Computed values

When La₂NiAl₄Ge₂ (lanthanum nickel aluminum germanide) [I4/mmm, No. 139] is calculated with r2SCAN, the site moments (La) is 0.16 μB and the site moments (Ni) is 0.03 μB.

We ran r2SCAN+rVV10 on La₄RuN (lanthanum ruthenium nitride) [C2/m, No. 12] and found that its site moments (Ru) is 0.07 μB.

When Ba₂Cu₂CrF₁₂ (barium copper chromium fluoride) [P1̄, No. 2] is calculated with r2SCAN, the site moments (Cu) is 0.93 μB and the site moments (Cr) is -2.10 μB.

We ran r2SCAN+U on Ag₂CoF₆ (silver cobalt fluoride) [P4₂/mnm, No. 136] and found that its site moments (Ag) is -0.28 μB and its site moments (Co) is 3.04 μB.